DFT results

1. N on O's site in amorphous In-Ga-Zn oxide (In:Ga:Zn = 1:2:1), at an O site originally bonded to Zn at 1.87 Å, Zn at 1.91 Å, In at 1.99 Å, Fermi level at the conduction band minimum, against ½N2 and ½O2: DD-PBE0 (remark: a learned potential made the glass; not checked against measurements, and a related check on crystals missed; one site in one model; includes a lasting rearrangement of the glass) charged-state formation energy (q = +1) 5.77 eV
2. Rh(CH2CCH2)(CO)2 adsorbed on Si-terminated MnP-type RhSi(011) (axes b < a < c): rev-vdW-DF2 (remark: this method missed its lab check) E_form using solid Rh and CH4, H2O and H2 gases as references 5.02 eV
3. O vacancy near the interface of HfO2/SiO2 on the Si(110) substrate, 0.9 Å into the amorphous HfO2 from interface 2, the first interface of SiO2 with HfO2, at a site bonded to 3 Hf, Fermi level at the VBM of Si, against O2 molecules: HISS (remark: one site in one model; not checked against measurements) ΔHf (q = +1) 5.95 eV, ΔHf (q = 0) 6.80 eV
4. near-interfacial H_i defect in the Al2O3-on-4H-SiC(0001) structure, 3.7 Å into the amorphous Al2O3 from interface 1, the Si face, (0001), of 4H-SiC against Al2O3, bonded to 1 O at charge +1, bonded to 2 Al at charge -1, Fermi level at the VBM of 4H-SiC, against H2 molecules: DFT-HSE06 (remark: one site in one model; its depth differs with its charge; not checked against measurements) ΔHf (q = +1) -1.72 eV, ΔHf (q = -1) 2.79 eV
5. Rh(CH2CHCCH2)Cp adsorbed on Rh(211): optB88-vdW//rev-vdW-DF2 (remark: the same calculation in rev-vdW-DF2 missed its lab check) formation energy referenced to solid Rh and gas-phase CH4 and H2 7.00 eV
6. (CH3)3CNH on Si-terminated Mo3Si(110): r2SCAN+rVV10//rev-vdW-DF2 (remark: the same calculation in rev-vdW-DF2 missed its lab check) E_f [CH4(g)/NH3(g)/H2(g) reference] 1.83 eV
7. Zn(Me-amd) adsorbed on Cu(111), Me-amd: N,N'-dimethylacetamidinate: optB88-vdW//rev-vdW-DF2 (remark: the same calculation in rev-vdW-DF2 missed its lab check) E_form using solid Zn and CH4, NH3 and H2 gases as references 3.59 eV
8. SiH3SiH on Si-terminated NiSi2(111): RPBE//rev-vdW-DF2 (remark: the same calculation in rev-vdW-DF2 missed its lab check) formation energy relative to SiH4(g) and H2(g) 0.05 eV
9. adsorbed Al(CH3)2 on Al/Ir-terminated IrAl(110): RPBE//rev-vdW-DF2 (remark: the same calculation in rev-vdW-DF2 missed its lab check) formation energy referenced to solid Al and gas-phase CH4 and H2 0.26 eV
10. O vacancy near the SiO2/Si3N4 interface, distance to interface 1 = 1.5 Å, in a-SiO2, Si coordination number 2, EF − E_VBM(a-Si3N4) = 0, μ from the O2 molecule: DFT-HSE06 (remark: one site in one model; includes a wider rearrangement of the stack; not checked against measurements) ΔHf (q = 0) 4.88 eV
11. O vacancy close to the Al0.25Ga0.75N(0001)/Al2O3 interface, 3.9 Å from the N-face Al0.25Ga0.75N (000-1) interface (interface 2) into the amorphous Al2O3, bonded to 4 Al, EF at the Al0.25Ga0.75N VBM, O2-molecule reservoir: HISS (remark: one site in one model; a lower structure may be missing; not checked against measurements) ΔHf (q = +2) -1.88 eV
12. atomic Si adsorbed on Si-terminated C54-TiSi2(111): RPBE//rev-vdW-DF2 (remark: the same calculation in rev-vdW-DF2 missed its lab check; the surface itself rearranges) formation energy relative to SiH4(g) and H2(g) 0.25 eV
13. Mo(C2H4)I3(ads) on Mo(110): RPBE//rev-vdW-DF2 (remark: the same calculation in rev-vdW-DF2 missed its lab check; some starts fell apart, so it may be short-lived) E_form using solid Mo and CH4, HI and H2 gases as references -2.78 eV
14. oxygen interstitial (O_i) in amorphous In-Zn oxide with In:Zn = 2:1, at a site where it rests at charge 0 as a peroxide ion, with O bonded to Zn at 2.03 Å, In at 2.18 Å, Zn at 2.44 Å, and O bonded to Zn at 2.09 Å, In at 2.28 Å, In at 2.56 Å, Fermi level at the conduction band minimum, against ½O2: DFT-r2SCAN (remark: a learned potential made the glass; not checked against measurements, and a related check on crystals missed; one site in one model) charged-state formation energy (q = 0) 0.49 eV, charged-state formation energy (q = -2) -0.07 eV
15. interstitial O in amorphous In-Zn oxide (In:Zn = 1:3), at a site where it rests at charge 0 as a peroxide ion, with O bonded to Zn at 1.94 Å, Zn at 2.09 Å, In at 2.42 Å, and O bonded to Zn at 2.01 Å, In at 2.16 Å, Zn at 2.50 Å, Fermi level at the conduction band minimum, against ½O2: DFT-HSE06 (remark: a learned potential made the glass; not checked against measurements, and a related check on crystals missed; a single hole may be bound too weakly; one site in one model) charged-state formation energy (q = -1) 0.79 eV
16. Ru(EtCp) adsorbed on Ru(10-11): RPBE//rev-vdW-DF2 (remark: the same calculation in rev-vdW-DF2 missed its lab check) formation energy referenced to solid Ru and gas-phase CH4 and H2 7.19 eV
17. Mo2N(001) slab (β phase, Mo/N termination) with MoONCl2 adsorbed: rev-vdW-DF2 (remark: this method missed its lab check) ΔE_form, energy zero set by solid Mo and HCl, NH3, H2O and H2 gases -4.62 eV
18. O interstitial near the amorphous SiO2/amorphous InGaZnO4 interface, 3.2 Å into the amorphous InGaZnO4 from interface 2, bonded to 2 In + 1 O at charge +1, bonded to 3 In + 1 Zn at charge -2, Fermi level at the VBM of amorphous InGaZnO4, against O2 molecules: HISS (remark: one site in one model; includes a wider rearrangement of the stack; not checked against measurements) ΔHf (q = +1) -1.53 eV, ΔHf (q = 0) 0.52 eV
19. atomic H adsorbed on Si/Ti-terminated Ti5Si3(0001): rev-vdW-DF2 (remark: this method missed its lab check; the program warned about an electronic state) formation energy relative to H2(g) -1.34 eV
20. (CH3)3CN adsorbed on W(110): rev-vdW-DF2 (remark: this method missed its lab check) E_f [CH4(g)/NH3(g)/H2(g) reference] 0.54 eV
21. CH3CHCHC on Al-terminated Al3Ti(110): optB88-vdW//rev-vdW-DF2 (remark: the same calculation in rev-vdW-DF2 missed its lab check) formation energy relative to CH4(g) and H2(g) 3.75 eV
22. hydrogen interstitial (H_i) in amorphous Ga-Zn oxide with Ga:Zn = 1:1, averaged across sites, EF at the CBM, relative to half the H2 energy: DFT-r2SCAN (remark: a learned potential made the glass; not checked against measurements; some of its traps are shallow in r2SCAN, and may ionise in a larger cell) charged-state formation energy (q = -1) 0.55 eV
23. amorphous gallium zinc oxide (1:5 Ga:Zn) with one O replaced by N, site mean, EF set to the CBM, μ values = ½E(N2) and ½E(O2): DD-PBE0 (remark: a learned potential made the glass; not checked against measurements, and a related check on crystals missed) charged-state formation energy (q = +1) 6.34 eV, charged-state formation energy (q = -1) 3.23 eV
24. chlorine interstitial (Cl_i) in amorphous In-Ga oxide with In:Ga = 1:2, at a site where it relaxes in charge state -1 to a chloride ion with one Cl–Ga bond of 2.38 Å and two Cl–In bonds of 2.55 and 2.75 Å, Fermi level at the CBM, relative to ½Cl2: HSE06 (relaxed in HSE06) (remark: a learned potential made the glass; not checked against measurements; one site in one model; includes a lasting rearrangement of the glass) charged-state formation energy (q = -1) -0.57 eV
25. CHCHC on Al-terminated Al3Ta(110): optB88-vdW//rev-vdW-DF2 (remark: the same calculation in rev-vdW-DF2 missed its lab check) formation energy relative to CH4(g) and H2(g) 3.67 eV
26. SiHF on δ-Ni2Si(100), Ni-terminated, in the b < a < c axis setting: RPBE//rev-vdW-DF2 (remark: the same calculation in rev-vdW-DF2 missed its lab check) E_f [HF(g)/SiH4(g)/H2(g) reference] -1.81 eV
27. V_O in amorphous In-Ga-Zn-O (In:Ga:Zn = 1:1:2 at. ratio), averaged across sites, EF at the CBM, relative to half the O2 energy: DD-PBE0 (remark: a learned potential made the glass; not checked against measurements; some of its traps are shallow in r2SCAN, and may ionise in a larger cell) charged-state formation energy (q = 0) 3.56 eV
28. nitrogen incorporated in place of oxygen in an amorphous oxide of In, Ga and Zn in the atomic ratio 4:1:1, threefold O site in the pristine host with Ga at 1.82 Å and In at 2.11 and 2.17 Å, EF = EC, ½N2 and ½O2 as references: HISS (remark: a learned potential made the glass; not checked against measurements, and a related check on crystals missed; one site in one model) charged-state formation energy (q = +1) 6.34 eV, charged-state formation energy (q = -1) 4.35 eV
29. an interstitial N2 molecule in amorphous Ga-Zn oxide (Ga:Zn = 5:1), at a site beside a void where it rests at charge 0 as an N2 molecule, with N bonded to no metal, and N bonded to no metal, Fermi level at the conduction band minimum, against N2 gas: DFT-r2SCAN (remark: a learned potential made the glass; not checked against measurements; without dispersion; one site in one model) charged-state formation energy (q = 0) 0.96 eV
30. CH3C(CH2)N(ads) on Co(0001): r2SCAN+rVV10//rev-vdW-DF2 (remark: the same calculation in rev-vdW-DF2 missed its lab check) E_f [CH4(g)/NH3(g)/H2(g) reference] 2.42 eV
31. interstitial H near the interface of amorphous HfO2 on amorphous SiO2, 2.1 Å into the amorphous SiO2 from interface 1, bonded to 1 O at charge +1, bonded to 1 Hf + 1 Si at charge -1, Fermi level at the VBM of amorphous HfO2, against H2 molecules: DFT-HSE06 (remark: one site in one model; not converged with the cell's size; its depth differs with its charge; not checked against measurements) ΔHf (q = -1) 4.27 eV
32. SiClCH3/IrSi(011), Si-terminated, axes b < a < c: RPBE//rev-vdW-DF2 (remark: the same calculation in rev-vdW-DF2 missed its lab check; some starts fell apart, so it may be short-lived) ΔE_form (ref. CH4(g), SiH4(g), HCl(g), H2(g)) -1.34 eV